Calculated properties

* C on Si's site with added F near the interface of SiO2 on the polar faces of 4H-SiC, 3.2 Å into the 4H-SiC from interface 1, the Si face, (0001), of 4H-SiC against SiO2: HISS (remark: one site in one model; includes a wider rearrangement of the stack; its depth differs with its charge; the same calculation in HSE06 missed its lab check) thermodynamic transition level ε(+3/+1) relative to the 4H-SiC valence band maximum 0.73 eV